Relaxed structures from a DFT study of these cases:
- interstitial C in TiSi2 (Fddd)
- interstitial C next to a vacancy of Ti in TiSi2 (Fddd)
- C on Si's site in TiSi2 (Fddd)
- interstitial C next to a vacancy of Si in TiSi2 (Fddd)

They can include metastable forms and reference structures, such as a clean host or a free molecule. Learned potentials proposed many of the starting structures, and made any amorphous part.

A periodic cell (CSi127Ti64), relaxed in r2SCAN:
192
Lattice="9.5576 8.2293 8.5228 -9.5576 -8.2293 8.5228 9.5576 -8.2293 -8.5228" pbc="T T T"
C 10.611 -7.295 -6.646
Si 8.329 -8.97 -6.416
Ti 8.403 -6.225 -6.379
Ti 9.616 -8.163 -4.389
Si 4.783 -11.004 -4.263
Si 7.175 -9.557 -4.267
Ti 4.783 -8.227 -4.264
Si 7.171 -6.888 -4.269
Si 4.779 -5.454 -4.26
Ti 11.931 -4.134 -4.275
Si 9.533 -5.389 -4.238
Si 8.382 -7.519 -2.17
Si 3.592 -13.069 -2.142
Ti 3.586 -10.288 -2.131
Si 5.977 -8.95 -2.135
Si 3.584 -7.508 -2.132
Ti 5.977 -6.176 -2.133
Ti 10.749 -6.168 -2.128
Si 3.584 -4.835 -2.129
Si 8.35 -4.834 -2.119
Si 13.139 -4.831 -2.143
Si 5.967 -3.395 -2.127
Si 10.752 -3.396 -2.131
Ti 3.579 -2.062 -2.124
Ti 8.361 -2.057 -2.13
Si 2.413 -13.615 -0.025
Ti 0.013 -12.358 0.014
Ti 4.782 -12.337 -0.005
Si 2.385 -11.006 0.002
Si 0.002 -9.569 0.002
Si 4.78 -9.565 -0.002
Ti 2.389 -8.229 0.001
Ti 7.174 -8.226 -0.012
Si 0 -6.892 -0.001
Si 4.779 -6.891 -0.001
Si 9.556 -6.895 -0.005
Si 7.163 -5.452 0.003
Si 11.95 -5.452 -0.002
Si 2.388 -5.445 0
Ti 4.773 -4.112 0.004
Ti 9.557 -4.116 0.002
Si 2.379 -2.761 0.011
Si 7.165 -2.778 0.001
Si 11.947 -2.778 -0.001
Si 4.78 -1.34 -0.001
Si 9.557 -1.337 0
Si 14.334 -1.337 -0.001
Ti 11.947 0.001 -0.001
Si 0.055 -15.167 0.09
Ti 2.33 0.056 0.118
Si 1.191 -13.339 2.139
Si -1.179 -11.646 2.137
Si 3.565 -11.648 2.126
Ti 1.193 -10.286 2.13
Ti 5.968 -10.294 2.127
Si -1.195 -8.955 2.132
Si 3.583 -8.956 2.13
Si 8.361 -8.952 2.128
Si 1.195 -7.502 2.131
Si 5.975 -7.511 2.127
Ti -1.195 -6.171 2.13
Ti 3.585 -6.171 2.132
Ti 8.363 -6.172 2.131
Si 1.195 -4.823 2.13
Si 5.973 -4.834 2.134
Si 10.752 -4.837 2.132
Si -1.189 -3.395 2.122
Si 3.576 -3.392 2.135
Si 8.361 -3.394 2.133
Si 13.144 -3.393 2.129
Ti 5.971 -2.058 2.13
Ti 10.752 -2.058 2.131
Ti 15.532 -2.057 2.129
Ti 1.191 -1.97 2.121
Si 3.628 -0.752 2.143
Si 8.364 -0.722 2.13
Si 13.141 -0.721 2.13
Si 5.978 0.721 2.136
Si 10.752 0.721 2.131
Si 15.524 0.719 2.124
Ti 3.532 1.996 2.125
Ti 8.36 2.057 2.129
Ti 13.143 2.058 2.131
Si 0.015 -2.756 4.244
Si 4.773 2.777 4.243
Ti -2.394 -12.336 4.268
Si -4.781 -11.003 4.265
Si 0.004 -11.01 4.26
Si 4.768 -11.014 4.255
Si -2.391 -9.565 4.263
Si 2.387 -9.57 4.259
Si 7.163 -9.567 4.254
Ti -4.786 -8.226 4.273
Ti -0.001 -8.228 4.26
Ti 4.778 -8.229 4.259
Si -2.39 -6.888 4.263
Si 2.389 -6.89 4.262
Si 7.171 -6.897 4.266
Si -4.773 -5.45 4.258
Si 4.781 -5.453 4.266
Si 9.561 -5.454 4.267
Si 0.002 -5.441 4.26
Ti -2.383 -4.106 4.256
Ti 2.391 -4.113 4.264
Ti 7.172 -4.119 4.268
Ti 11.949 -4.113 4.26
Si 4.779 -2.777 4.265
Si 9.56 -2.78 4.263
Si 2.395 -1.307 4.255
Si 7.171 -1.338 4.262
Si 11.949 -1.336 4.261
Ti 4.786 0.006 4.269
Ti 9.558 -0.001 4.261
Si 2.426 1.324 4.309
Si 7.173 1.336 4.264
Si 11.946 1.337 4.26
Si 9.558 2.777 4.259
Ti 11.947 4.116 4.263
Ti 3.582 -10.287 6.389
Si 5.972 -8.952 6.388
Si -3.588 -8.947 6.396
Si 1.194 -8.949 6.391
Si -5.99 -7.517 6.425
Si -1.194 -7.507 6.394
Si 3.584 -7.509 6.391
Si 8.368 -7.503 6.395
Ti -3.591 -6.176 6.397
Ti 1.195 -6.168 6.391
Ti 5.98 -6.173 6.401
Ti 10.748 -6.177 6.412
Si -1.196 -4.833 6.388
Si 3.586 -4.831 6.395
Si 8.371 -4.842 6.406
Si -3.58 -3.395 6.387
Si 1.192 -3.385 6.387
Si 5.977 -3.394 6.398
Si 10.752 -3.399 6.392
Ti -1.191 -2.06 6.382
Ti 8.366 -2.061 6.396
Ti 3.579 -2.048 6.388
Si 1.182 -0.708 6.367
Si 5.975 -0.722 6.397
Si 10.752 -0.721 6.393
Si 3.588 0.721 6.404
Si 8.364 0.718 6.394
Ti 5.972 2.058 6.389
Ti 10.752 2.058 6.392
Si 8.36 3.393 6.387
Si 5.968 4.834 6.385
Si 10.753 4.837 6.392
Ti -2.391 -8.227 8.524
Ti 7.168 -8.224 8.514
Si -4.785 -6.889 8.533
Si 0 -6.891 8.522
Si 4.776 -6.891 8.523
Si -2.388 -5.452 8.519
Si 2.389 -5.451 8.523
Si 7.184 -5.455 8.544
Ti 0 -4.111 8.518
Ti 4.784 -4.118 8.528
Si -2.387 -2.773 8.517
Si 2.391 -2.779 8.52
Si 7.178 -2.788 8.53
Si 0.001 -1.333 8.514
Si 4.779 -1.339 8.527
Ti 2.386 -0.002 8.524
Ti 7.167 -0.001 8.526
Si 4.783 1.336 8.529
Si 7.169 2.776 8.52
Ti 4.778 4.113 8.519
Ti 9.556 4.113 8.518
Si 7.165 5.452 8.515
Si 9.533 6.877 8.497
Si -3.587 -4.837 10.644
Si -1.197 -3.394 10.649
Si 1.194 -4.834 10.652
Si 5.975 -4.833 10.66
Si 3.585 -3.394 10.655
Ti 1.194 -2.056 10.652
Ti 5.976 -2.061 10.656
Si 3.585 -0.722 10.658
Si 1.193 0.724 10.657
Si 5.974 0.718 10.661
Ti 3.583 2.057 10.656
Si 5.976 3.396 10.65
Ti -2.395 -4.118 12.778
Si 0 -2.78 12.782
Si 2.386 -1.334 12.792
Ti 0.002 -0.003 12.791
Si 2.388 1.337 12.797
Ti -1.198 -2.058 14.905
Si 1.204 -0.717 14.94

A periodic cell (CSi127Ti64), relaxed in r2SCAN:
192
Lattice="9.5576 8.2293 8.5228 -9.5576 -8.2293 8.5228 9.5576 -8.2293 -8.5228" pbc="T T T"
Ti 8.364 -6.237 -6.407
Si 8.224 -9.01 -6.23
Ti 4.781 -8.23 -4.257
Ti 9.584 -8.2 -4.264
Si 7.158 -6.894 -4.266
Si 4.778 -5.454 -4.262
Si 9.588 -5.489 -4.297
Ti 7.169 -4.124 -4.259
Si 7.095 -9.594 -4.167
Si 3.579 -13.078 -2.123
Ti 3.577 -10.298 -2.12
Si 5.94 -8.939 -2.095
Si 3.577 -7.508 -2.129
Si 8.361 -7.512 -2.139
Ti 5.972 -6.173 -2.129
Ti 10.752 -6.166 -2.121
Si 3.585 -4.84 -2.131
Si 8.369 -4.841 -2.138
Si 13.144 -4.83 -2.125
Si 5.974 -3.398 -2.129
Si 10.755 -3.395 -2.131
Ti 8.363 -2.062 -2.13
Si 2.382 -13.727 0.03
Ti 0.002 -12.36 0.015
Si 2.384 -11.029 0.006
Si 0.003 -9.572 0.005
Si 4.763 -9.576 0.014
Ti 2.386 -8.228 0.003
Ti 7.165 -8.224 0.001
Si 0 -6.895 0.003
Si 4.773 -6.889 0.002
Si 9.556 -6.889 -0.001
Si 11.953 -5.45 0.004
Si 2.384 -5.448 0
Si 7.166 -5.443 -0.003
Ti -0.004 -4.104 0.007
Ti 4.77 -4.108 0.002
Ti 9.556 -4.115 0
Si 2.405 -2.772 0.002
Si 7.162 -2.773 0.004
Si 11.949 -2.776 0
Si 4.759 -1.33 0.001
Si 9.558 -1.338 0
Si 14.343 -1.331 0.002
Ti 2.316 0.009 0.031
Ti 7.167 0.002 0.001
Ti 11.954 -0.003 0.001
Ti 16.769 -0.012 0.009
C 0.004 -0.04 1.131
Si 1.21 -13.13 2.142
Si -1.191 -11.648 2.139
Si 3.585 -11.623 2.133
Ti 1.194 -10.31 2.136
Ti 5.972 -10.285 2.129
Si -1.191 -8.962 2.134
Si 3.578 -8.942 2.136
Si 8.362 -8.948 2.123
Si 1.194 -7.507 2.132
Si 5.967 -7.504 2.129
Ti -1.193 -6.171 2.136
Ti 3.579 -6.16 2.13
Ti 8.36 -6.169 2.127
Si 1.195 -4.824 2.132
Si 5.968 -4.826 2.129
Si 10.752 -4.834 2.132
Si -1.198 -3.374 2.124
Si 3.571 -3.37 2.135
Si 8.36 -3.392 2.13
Si 13.136 -3.398 2.132
Ti 10.753 -2.056 2.131
Ti 15.536 -2.061 2.135
Ti 1.167 -1.989 2.099
Ti 5.956 -2.039 2.129
Si 3.539 -0.656 2.137
Si 8.365 -0.72 2.13
Si 13.141 -0.726 2.134
Si 5.976 0.728 2.132
Si 10.755 0.72 2.13
Si 15.522 0.719 2.13
Ti 8.368 2.057 2.129
Ti 13.145 2.055 2.128
Si 7.163 -9.554 4.246
Si 2.371 -1.287 4.232
Ti 2.394 -12.342 4.261
Si -4.772 -11.01 4.259
Si 0 -11.015 4.267
Si 4.779 -10.999 4.26
Si -2.389 -9.569 4.262
Si 2.389 -9.566 4.261
Ti -4.78 -8.23 4.267
Ti -0.001 -8.225 4.262
Ti 4.777 -8.225 4.263
Si -2.39 -6.894 4.265
Si 2.391 -6.889 4.262
Si 7.16 -6.885 4.252
Si -4.778 -5.452 4.267
Si 0.002 -5.442 4.263
Si 4.775 -5.441 4.261
Si 9.555 -5.448 4.257
Ti -2.384 -4.106 4.26
Ti 2.386 -4.108 4.262
Ti 7.165 -4.113 4.261
Ti 11.947 -4.119 4.266
Si 0.01 -2.761 4.255
Si 4.776 -2.775 4.259
Si 9.557 -2.779 4.261
Si 14.325 -2.79 4.268
Si 7.17 -1.335 4.259
Si 11.948 -1.339 4.266
Ti 4.793 0.001 4.265
Ti 9.561 -0.002 4.262
Si 2.391 1.342 4.264
Si 7.177 1.341 4.264
Si 11.947 1.335 4.26
Si 4.786 2.779 4.275
Si 9.561 2.779 4.261
Ti -5.973 -10.293 6.383
Ti 3.587 -10.281 6.393
Si -3.589 -8.954 6.397
Si 1.193 -8.951 6.393
Si 5.978 -8.947 6.397
Si -5.983 -7.519 6.413
Si -1.193 -7.509 6.395
Si 3.582 -7.506 6.391
Si 8.362 -7.525 6.37
Ti -3.587 -6.179 6.396
Ti 1.196 -6.169 6.392
Ti 5.975 -6.17 6.389
Ti 10.757 -6.173 6.379
Si -1.194 -4.836 6.392
Si 3.583 -4.829 6.391
Si 8.358 -4.831 6.392
Si -3.587 -3.405 6.397
Si 1.195 -3.389 6.389
Si 5.97 -3.389 6.391
Si 10.747 -3.394 6.397
Ti -1.192 -2.062 6.402
Ti 8.363 -2.059 6.393
Ti 3.576 -2.042 6.377
Si 1.187 -0.711 6.397
Si 5.976 -0.717 6.394
Si 10.751 -0.727 6.396
Si 3.572 0.737 6.377
Si 8.365 0.721 6.393
Ti 5.98 2.061 6.4
Ti 10.751 2.058 6.392
Si 8.366 3.387 6.393
Si 5.965 4.835 6.388
Si 10.754 4.832 6.386
Si 9.518 -6.788 8.431
Si 9.636 6.757 8.354
Si -4.784 -6.896 8.527
Si 0.003 -6.892 8.521
Si 4.785 -6.899 8.518
Si -2.386 -5.453 8.523
Si 2.392 -5.45 8.522
Si 7.161 -5.466 8.528
Ti -4.781 -4.127 8.533
Ti 0.003 -4.112 8.521
Ti 4.783 -4.122 8.522
Si -2.388 -2.777 8.526
Si 2.395 -2.776 8.516
Si 7.174 -2.784 8.523
Si 0.001 -1.334 8.523
Si 4.78 -1.338 8.519
Ti 2.394 0.003 8.523
Ti 7.171 -0.005 8.526
Si 4.779 1.334 8.523
Si 7.169 2.776 8.529
Ti 4.782 4.117 8.527
Si 7.164 5.444 8.505
Si 3.586 -3.395 10.649
Ti 1.199 -2.057 10.645
Si 3.592 -0.719 10.65
Si 1.196 0.723 10.646
Ti -5.934 -6.152 10.667
Si -3.57 -4.829 10.66
Si 1.198 -4.836 10.651
Si 5.978 -4.843 10.654
Si -1.192 -3.393 10.651
Ti 5.979 -2.066 10.651
Si 5.976 0.716 10.656
Ti 3.589 2.057 10.655
Si 5.973 3.387 10.658
Ti -2.384 -4.107 12.788
Ti 2.393 -4.113 12.782
Si 0.007 -2.779 12.771
Si 2.402 -1.342 12.766
Ti 0 0.001 12.766
Si 2.394 1.33 12.78
Ti -1.211 -2.063 14.874
Si 1.215 -0.689 14.881
